Computed values

1. MoO$_{2}$ adsorbed on Mo(110) with an C precoverage of 7.1 nm⁻², supercell area of 1.12 nm²: RPBE//rev-vdW-DF2 (remark: the same calculation in rev-vdW-DF2 missed its lab check on clean surfaces; the surface itself rearranges; the layer rearranges into a higher form than its reference, and a lower one may exist; the layer has a lower arrangement that the search missed; the search may have missed a lower arrangement of the layer; may include a further rebuilding of the surface) surface binding energy of the adsorbate, E$_{b}$ (negative if bound) -6.29 eV
2. amorphous In-Ga-Zn oxide (In:Ga:Zn = 10:1:1), O atom (neighbours Zn at 2.02 Å (which has 4 O), In at 2.15 Å (5 O), In at 2.17 Å (5 O), In at 2.22 Å (6 O); H at 2.26 Å; 2.26 Å from the defect) at interstitial H (charge -1; as H on metal; nearest metals In at 1.7 Å, In at 2.2 Å, Zn at 2.3 Å, Zn at 3.4 Å and In at 3.5 Å): r2SCAN (remark: such values missed their lab check; a learned potential made the glass; usually not the lowest form at this charge; includes a lasting rearrangement of the glass) ¹⁷O C_Q -2.57 MHz, asymmetry parameter η of the electric field gradient tensor 0.14
3. amorphous Ga$_{2}$O$_{3}$ (a-Ga$_{2}$O$_{3}$), O atom (of a hydroxyl; neighbours Ga at 1.83 Å (which has 4 O), Ga at 1.93 Å (5 O); H at 1.019 Å; 1.02 Å from the defect) at interstitial H (charge -1; as a hydroxyl; nearest metals Ga at 2.2 Å, Ga at 2.7 Å, Ga at 3.0 Å, Ga at 3.2 Å and Ga at 3.3 Å): LAK ΔSCF on r2SCAN geometries (remark: a learned potential made the glass; metals trap two of the electrons, and in HSE06 such forms are almost never as stable as charge +1; includes a lasting rearrangement of the glass; without the cell's charged background, about 0.2 eV higher per unit of positive charge) O 1s core-level binding energy shift relative to the O average in the defect-free film 0.86 eV
4. amorphous InGaZnO$_{4}$ (a-InGaZnO$_{4}$), Zn atom (bonded to 5 O; 2.91 Å from the defect) at interstitial H (charge -1; as a hydroxyl; nearest metals Ga at 2.7 Å, In at 2.8 Å, In at 2.8 Å, Zn at 2.9 Å and In at 2.9 Å): r2SCAN (remark: such values missed their lab check; a learned potential made the glass; it may ionize in a larger cell; metals trap two of the electrons, and in HSE06 such forms are almost never as stable as charge +1) ⁶⁷Zn quadrupolar coupling constant C_Q -24.1 MHz, asymmetry parameter η of the electric field gradient tensor 0.78
5. gas-phase dissociative electron attachment e⁻ + Zr(vinyl)4 → Zr(vinyl)3 + C2H3⁻: r2SCAN-D4//ωB97X-D3(BJ) (remark: not checked against measurements) thermodynamic energy threshold E$_{thr}$ at 0 K 2.54 eV
6. gaseous Zr(OtBu)4, name: tetrakis(tert-butoxo)zirconium: binary-encounter-Bethe (BEB) theory on Hartree-Fock orbitals with an ωB97M-V threshold (remark: not checked against measurements; Hartree-Fock's electronic state may differ from DFT's) maximum total electron ionization cross section σ$_{max}$ 51.5 Å², electron energy at the ionization cross section maximum 80 eV
7. the aqueous cleavage of the B-O bond of B(OH)F-OSi(OH)3 (a cluster model of borosilicate glass) by water, 3 further explicit waters, in pure water, associative path: r2SCAN-D4/SMD//B3LYP-D4 (remark: this method missed its lab check) relative free energy of the product complex (PC) at 25 °C, with the sum of the isolated reactants set to zero 1.9 kJ/mol
8. fcc Ir(111)/bcc Mo(110)/fcc Ir(111) trilayer with a spacer 2 atomic planes thick, layers named in order from the bottom, domain matching 15:14:15 in surface cells, strain within 1.4%, close-packed rows offset in azimuth by 11° then 11° relative to the preceding layer, two leads crystallographically aligned: r2SCAN (remark: an idealized interface; a layer is distorted or partly rebuilt; a lower structure may exist) areal Bader charge density of the bottom Ir -5.4 e/nm², areal Bader charge density of the Mo 10.8 e/nm², areal Bader charge density of the top Ir -5.4 e/nm²
9. amorphous multicomponent oxide with In, Ga and Zn cations in a mole ratio of 2:1:1, O atom (bonded to 3 In and 1 Ga at 1.85 to 2.33 Å), melt-quench model no. 5, without defects: HSE06 on r2SCAN geometries (remark: such values missed their lab check; a learned potential made the glass) ¹⁷O C_Q -3.54 MHz
10. bare W(110), reaction Ta(NMe2)5 → Ta(NMe2)4* + NMe2* (Ta(NMe2)5 = pentakis(dimethylamido)tantalum) at a full inhibitor layer of acetylacetone (enol) (bound by Hacac → C5H7O2* + ½ H2; 2.7 per nm²), less one molecule per cell,, 1.48 nm² cell, gas at 10 Pa: transition-state theory on r2SCAN+rVV10 (remark: not checked against measurements; a product has no bond to the surface, and might desorb; the product can fall back, so it assumes a further step that takes 1 s; with estimated vibrations) log₁₀ of the net reaction rate per surface site (s⁻¹) at 150 °C, side reactions ignored -9.4, log₁₀ of the net reaction rate per surface site (s⁻¹) at 250 °C, side reactions ignored -9.2, log₁₀ of the net reaction rate per surface site (s⁻¹) at 350 °C, side reactions ignored -10.4
11. C-type Y$_{2}$O$_{3}$, K at the Y position, lattice site of multiplicity 8 and Wyckoff letter a, bonded to 6 O, bond lengths averaging 2.28 Å: r2SCAN shortest K–O bond length, q = -1 2.56 Å, off-center displacement of K (charge state -1) 0.01 Å
12. (Y, Ta)-codoped t-ZrO$_{2}$ (P42/nmc) with dopants on 6.25% and 6.25% of cation sites, respectively, polar-phase (001) in-plane lattice, ε$_{∥}$ = 0%, this phase in its lowest-energy epitaxial orientation, single quasirandom Zr$_{28}$Y$_{2}$Ta$_{2}$O$_{64}$ supercell: r2SCAN+rVV10 mass density 6.282 g/cc, effective polar optical phonon frequency 188 cm-1
13. Br in place of one Si atom in the top plane of the Si-terminated MnP-type RhSi(011) surface, axes b < a < c: BEEF-vdW on rescaled rev-vdW-DF2 geometries (remark: the same calculation in rev-vdW-DF2 missed its lab check on pure metals) incorporation energy of Br in place of Si (Br supplied by gaseous HBr minus ½ H$_{2}$, displaced atom going to crystalline Si) 0.36 eV
14. GaN (space group P63mc) with 1.39% Se occupancy of the N sites (6.1×10²⁰ Se atoms per cm³), periodic neutral impurities, r2SCAN lattice of the undoped host, spin-orbit coupling neglected: r2SCAN (remark: not checked against measurements) calculated undoped host band gap 2.326 eV
15. thermal ALD growth of rhodium on Rh(111) using Rh(acac)(CO)$_{2}$–O$_{2}$–CH$_{3}$OH cycles, doses: 10 Pa for 2 s then 100 Pa for 10 s then 100 Pa for 10 s, with 5 s purges, acac: acetylacetonate: a mean-field microkinetic model on r2SCAN+rVV10//rev-vdW-DF2 (worse than guessing on published processes) (remark: this model missed its lab check; depends on steps whose barriers are unknown; the model has no sink for the precursor's carbon, so any that stays limits growth; the slab's lower magnetic state isn't used; unlimited, CVD-like growth from an endless supply of gas, with solid C favoured) net Rh GPC at 400 °C 19 atoms/nm²
16. amorphous HfO$_{2}$ surface bearing 6.7 OH groups per nm², reaction O-H* + HfCl4 → O-HfCl3* + HCl at a full inhibitor layer of methanesulfonic acid (bound by MeSO3H + OH* → CH3SO3* + H2O; 4.2 per nm²), less one molecule per cell,, surface cell area 1.19 nm²: r2SCAN+rVV10 (remark: not checked against measurements; one patch of a glass that a learned potential made; the reference layer relaxed to a lower form) transition-state level, with the zero of energy at the separated reactants -0.47 eV, reaction barrier from the adsorbed state 0.78 eV, ΔE$_{TS}$ = E$_{TS}$(with inhibitor) − E$_{TS}$(without inhibitor), best site on each surface 1.17 eV, reaction energy from the separated reactants to the separated products -0.50 eV
17. the reaction HCN* → CH* + N* on Ni(111): harmonic transition-state theory on optB88-vdW//rev-vdW-DF2 (remark: the same calculation in rev-vdW-DF2 missed its lab check on barriers) 200 °C forward rate constant, log10(k/s⁻¹) 0.0, 300 °C forward rate constant, log10(k/s⁻¹) 2.2, 400 °C forward rate constant, log10(k/s⁻¹) 3.8, log10 of the reverse rate constant in s⁻¹ at 300 °C, per site at unit coverages 2.8, base-10 logarithm of the reactive sticking coefficient at 300 °C -1.3
18. amorphous SiO$_{2}$ surface bearing 4.1 OH groups per nm², reaction O-H* + MoCl5 → O-MoCl4* + HCl at a full inhibitor layer of butyltrihydroxysilane (bound by Si(nBu)(OH)3 + H* → SiC4H11O2* + H2O; 2.8 per nm²), less one molecule per cell,, 1.45 nm² slab cell, gas phase at 10 Pa: transition-state theory on HSE06-D3(BJ)//r2SCAN+rVV10 (remark: not checked against measurements; one patch of a glass that a learned potential made; the slab has a lower form; with estimated vibrations) log₁₀ of the net reaction rate per surface site (s⁻¹) at 250 °C, side reactions ignored 0.4, log₁₀ of the net reaction rate per surface site (s⁻¹) at 400 °C, side reactions ignored 0.0, log₁₀ of the net reaction rate per surface site (s⁻¹) at 550 °C, side reactions ignored -0.3
19. isolated neutral Cr–Tc atom pair, state: lowest found, energy reference: free atoms: scalar-relativistic PBE0 (remark: not checked against measurements) interaction energy at a separation of 0.6 Å 955.7 eV, interaction energy at a separation of 0.7 Å 524.8 eV, interaction energy at a separation of 0.8 Å 289.7 eV, interaction energy at a separation of 0.9 Å 164.3 eV, interaction energy at a separation of 1 Å 94.84 eV, interaction energy at a separation of 1.1 Å 54.64 eV
20. w-AlN:B with B at 8.33% of cation sites, film orientation (0001), +3% biaxial strain, single quasi-random Al$_{44}$B$_{4}$N$_{48}$ supercell, lowest unconstrained path located for switching 48 formula units: r2SCAN (remark: not checked against measurements) polarization reversal barrier 72.5 meV per formula unit
21. wet-etch step in which H$_{3}$PO$_{4}$(aq) and H$_{3}$O⁺(aq) together cleave the B-O bond of B(OH)$_{2}$-OSi(OH)$_{3}$ (model cluster for borosilicate glass), with 3 extra water molecules treated explicitly, 1 mol L⁻¹ preassembled etchant, via an associative pathway: ωB97M-V/C-PCM//B3LYP-D4 (remark: this method missed its lab check) effective activation Gibbs energy at 25 °C (maximum rise above the lowest preceding minimum, reactants included) 61.3 kJ/mol, lg(k/s⁻¹) per bond from Eyring theory at 25 °C and c(preassociated etchant) = 1 mol/L 2.1
22. non-crystalline HfSiO$_{4}$, one H2 molecule, bottleneck geometry for a single cell: centre to nearest atom of the empty glass 2 Å, ring composition 4 Hf, 2 Si and 6 O, shortest guest–glass separation H···O 2.10 Å: r2SCAN+rVV10 (remark: not checked against measurements; a learned potential made the glass) activation energy for permeation, from the gas phase to the top of the easiest path through the glass 0.41 eV, bottleneck energy of the easiest diffusion path through the glass, relative to the most stable site 0.62 eV, ZPE correction to the permeation barrier 0.12 eV
23. hexagonal GaN, Cu at the Ga position, charge state -1, 1 unpaired electron, free-carrier scattering neglected, defect concentration 1 × 10²⁰ cm⁻³: r2SCAN + T-matrix and Boltzmann transport (remark: this method missed its lab check on dopants that give free carriers; the defect's scattering is probably a little low; leaves out scattering by the defect's spin or reorientation) mode-averaged phonon-defect scattering rate at ν = 1 THz 2.5 ns⁻¹, mode-averaged phonon-defect scattering rate at ν = 1.5 THz 20 ns⁻¹, mode-averaged phonon-defect scattering rate at ν = 2 THz 99 ns⁻¹, mode-averaged phonon-defect scattering rate at ν = 3 THz 120 ns⁻¹, mode-averaged phonon-defect scattering rate at ν = 4 THz 100 ns⁻¹, mode-averaged phonon-defect scattering rate at ν = 6 THz 49 ns⁻¹
24. a-GaZnO (Ga:Zn = 5:1), O atom (bonded to 2 Ga at 1.77 to 1.78 Å), melt-quench model no. 1, without defects: LAK on r2SCAN geometries (remark: such values missed their lab check; a learned potential made the glass) ¹⁷O C_Q -4.45 MHz
25. Mg/Ta co-substituted wurtzite GaN with cation-site fractions of 4.17% Mg and 2.08% Ta, zero stress, one Ga$_{45}$Mg$_{2}$TaN$_{48}$ special quasirandom structure (SQS): r2SCAN+rVV10 (remark: not checked against measurements) lattice constant a 3.191 Å, c lattice parameter 5.183 Å
26. the gas-phase reaction Rh(EtCp)(chd) → Rh(cyclo[CH2CHCHCHCHCH]) + cyclo[C(CH2CH3)CHCH2CHCH], chd: 1,3-cyclohexadiene: r2SCAN+rVV10//PBE0-D3(BJ) (remark: the same calculation in ωB97M-V missed its lab check on main-group barriers; the saddle lies below the separated products; a bond opens before this saddle, over an unknown barrier) activation enthalpy of an individual reaction step at 298 K 260.3 kJ/mol
27. the gas-phase dissociation AlCl(SMe)⁻ → AlCl⁻ + SMe: ωB97M-V//ωB97X-D3(BJ) (remark: not checked against measurements) dissociation energy at 0 K 3.76 eV
28. Ge in place of Ga at the 180° domain wall on (10-10) in wurtzite GaN, the zigzag inversion boundary IDB*, charge +1, one defect per 99 Å² of wall: r2SCAN on r2SCAN+rVV10 geometries (remark: not checked against measurements; uncorrected for its images' field, which can attract the wall) E$_{b}$ to the domain wall (positive if attractive) 0.105 eV, absolute energy difference between the two domains 0.000 eV
29. polar orthorhombic (Pca21) HfO$_{2}$ with Ti on 6.25% of the cation sites, single-domain (111) epitaxial film at -1% in-plane biaxial strain, single Hf$_{30}$Ti$_{2}$O$_{64}$ SQS, 1 ∥ long axis, 3 ∥ polarization defined relative to the fluorite phase: PBEsol (remark: not checked against measurements) elastic stiffness coefficient c11 (Voigt notation) 405 GPa, elastic stiffness coefficient c22 (Voigt notation) 401 GPa, elastic stiffness coefficient c33 (Voigt notation) 388 GPa, elastic stiffness coefficient c23 (Voigt notation) 133 GPa, elastic stiffness coefficient c13 (Voigt notation) 122 GPa, elastic stiffness coefficient c12 (Voigt notation) 161 GPa
30. isolated neutral Sr–Bi atom pair, collision treated classically, repulsive wall only, lowest state found, as a function of relative translational energy: scalar-relativistic r2SCAN (remark: not checked against measurements) diffusion cross-section Q⁽¹⁾ at E = 100 eV 5.98 Å², diffusion cross-section Q⁽¹⁾ at E = 300 eV 3.71 Å², diffusion cross-section Q⁽¹⁾ at E = 1000 eV 2.07 Å², diffusion cross-section Q⁽¹⁾ at E = 3000 eV 1.13 Å²
31. V_O defect in amorphous In-Zn oxide, In/Zn = 2/1, N = 168 atoms, sample 8: HSE06 (relaxed in HSE06) (remark: a learned potential made the glass; not checked against measurements; the RPA puts such levels lower in energy) (+2/0) charge transition level below the conduction band minimum, between the most stable site of each charge state -0.72 eV
32. O-vacancy defect close to the Al$_{2}$O$_{3}$ (amorphous)/ZnO(11$\bar{2}$0) heterointerface, 5.5 Å into the ZnO from interface 1, total charge +1, reaction: H in the O vacancy → the vacancy + H on a nearby anion: r2SCAN + transition-state theory with a kT/h prefactor (remark: one path at one site in one model; not checked against measurements) common logarithm of the forward rate coefficient in s⁻¹, with zero-point correction, at 125 °C -10.6, common logarithm of the forward rate coefficient in s⁻¹, with zero-point correction, at 400 °C -0.8